| crystal | symmetry | theory | result |
|---|---|---|---|
| TaMo5 | C2/m, #12 | r2SCAN+rVV10 | ratio of the second-largest to the largest principal plasma energy 0.99; solar absorptance of a flat surface 34 %; visible light transmittance of a film 10 nm thick 15 %; −ε1/ε2 at 1550 nm 1.67; spectral reflectance at 1550 nm 88 %; absolute reflectance anisotropy between polarizations at 1550 nm 2 points |
| YSi2 | P6/mmm | DFT (r2SCAN) | ratio of the second-largest to the largest principal plasma energy 1; solar absorptance of a flat surface 30 %; −ε1/ε2 at 1064 nm 0.30; spectral reflectance at 1064 nm 67 %; absolute reflectance anisotropy between polarizations at 1064 nm 17 points |